Calculated properties

Compound & Case & Theory & Remark & Result \\
\hline
methylated amorphous SiO2 (a model of SiOCH), with 2.8 Si-CH3 and 1.4 OH per nm², carrying the product of O-H* + Ru(dmbd)(CO)3 → O-Ru(CO)3(dmbd·H)* & reaction Ru(CO)3(dmbd·H)* + H2 → Ru(CO)2(dmbd·H)(H2)* + CO, 1.45 nm² cell, gas at 10 Pa & transition-state theory on HSE06-D3(BJ)//r2SCAN+rVV10 & not checked against measurements; one patch of a glass that a learned potential made; the ligand could probably leave far faster unaided; the saddle may be that of another motion; the slab may have a lower form; with estimated vibrations & log10 k_fwd (k_fwd in s⁻¹, adsorbed reactant) at 250 °C -2.1 \\
hexagonal BN & Mo in an interstitial position & HSE06 & a lower state may be missing; a charge may not be stable; this method missed its lab check & lower limit of the stable charge states -2 e \\
*CH3CCH2 → *CH2CCH2 + *H on t-WSi2(112) (tetragonal phase, Si-terminated) & - & harmonic transition-state theory on optB88-vdW//rev-vdW-DF2 & the same calculation in rev-vdW-DF2 missed its lab check on barriers & log10 k_fwd (s⁻¹) at 200 °C -0.6; log10 k_fwd (s⁻¹) at 300 °C 1.4; log10 k_fwd (s⁻¹) at 400 °C 2.9; 300 °C reverse rate constant per site at unit coverages, log10(k/s⁻¹) 2.7 \\
Si DB (back-bond neighbors: 1 Ge, 1 O, 1 Si) near the SiO2/strained Si0.5Ge0.5(001) interface (in-plane lattice constant of Si) & 0.7 Å into the Si0.5Ge0.5 from interface 2, total charge 0, reaction: Si• + H2O → Si-OH + H & HSE06 & one path at one site in one model; the released atom ends up bonded, not free; not checked against measurements & initial-state energy, EIS, with the lone neutral dangling bond and H2O in the gas phase as the energy zero 1.02 eV; ETS − E(DB⁰) − E(H2O, gas) 1.12 eV; energy of the reaction-path end point relative to the neutral dangling bond and H2O at infinite separation 0.11 eV \\
near-interfacial V_O in model 2 of an amorphous SiO2/InGaZnO4 bilayer, both layers amorphous & 4.4 Å into the amorphous InGaZnO4 from interface 2, at a site bonded to 1 Ga + 1 In + 1 Zn & HSE06 & one site in one model; a metastable level; the glass itself may hold the carrier; a nearby site is lower; a lower state of another sort isn't counted; this method missed its lab check & (+1/0) charge transition level above the a-InGaZnO4 VBM 2.32 eV; depth of the (+1/0) defect level below the conduction band edge of amorphous InGaZnO4 0.31 eV; (+1/0) charge transition level above the a-SiO2 VBM 3.06 eV; depth of the (+1/0) defect level below the conduction band edge of amorphous SiO2 4.41 eV \\
Si & Mg on a lattice site, net spin 2 μB at charge 0 and 1 μB at charge -1 & HSE06 & the spin is unsure; such values missed their lab check & structural relaxation energy of the q = 0 state from the atomic positions of the q = -1 state 0.12 eV; dimensionless Huang–Rhys coupling constant S for the defect relaxing in charge state 0 from its charge -1 geometry 5.7; effective phonon frequency ħΩ for charge state 0 in the 0/-1 configuration coordinate diagram 21 meV; structural relaxation energy of the q = -1 state from the atomic positions of the q = 0 state 0.15 eV; dimensionless Huang–Rhys coupling constant S for the defect relaxing in charge state -1 from its charge 0 geometry 5.6; effective phonon frequency ħΩ for charge state -1 in the 0/-1 configuration coordinate diagram 27 meV \\
Σ17 [001](410) symmetric tilt grain boundary in CsCl-type RuAl & - & RPBE & not checked against measurements; a lower structure may exist & work of separation 3.19 J/m2 \\
HfCl4/monoclinic HfO2(-111) adsorption system, bare surface & coverage 0.76 per nm², intact & ωB97M-V//r2SCAN+rVV10 & not checked against measurements; partly dissociated, with a bond stretched by over 18% & adsorption energy, negative when adsorption is favourable -3.75 eV \\
the gas-phase reaction GaMe2(NMe2) → GaMe2 + NMe2 & - & a collision-limit estimate on ωB97M-V//PBE0-D3(BJ) & not checked against measurements & log10(k∞,max/s⁻¹) at 200 °C -17.0; log10(k∞,max/s⁻¹) at 300 °C -10.6; log10(k∞,max/s⁻¹) at 400 °C -6.1 \\
surface reaction Ru(cyclo[CCHCHCHCH])(C2H5)(CO)2_ads → Ru(C2H5)(CO)2_ads + cyclo[CCHCHCHCH]_ads on Ru(10-15) & - & rev-vdW-DF2 & this method missed its lab check & activation energy (Ea) relative to the adsorbed reactant state 0.73 eV \\
Pca2_1 ZrO2 (011) slab in vacuum (8 cation layers) & polar axis c, with 3 NH3 taken up on each face per 38 Å² cell & r2SCAN+rVV10 & not checked against measurements; it may have no barrier to the lower form; only metastable & mean Bader charge of the cations in cation layer 7 from the face the polarization points toward 2.67 e; mean Bader charge of the cations in cation layer 8 from the face the polarization points toward 2.65 e \\
amorphous Ga-Zn oxide (Ga:Zn = 5:1) & O atom (bonded to 3 Ga; 3.01 Å from the defect) at an O vacancy holding two H (charge +2; as one H on metal and a hydroxyl; the missing O was bonded to 2 Ga and 2 Zn; nearest metals Ga at 1.8 Å, Zn at 2.2 Å, Ga at 2.3 Å, Zn at 2.5 Å and Ga at 3.2 Å) & r2SCAN & such values missed their lab check; a learned potential made the glass & nuclear quadrupole coupling constant C_Q of ¹⁷O 5.92 MHz; asymmetry parameter η of the electric field gradient tensor 0.31 \\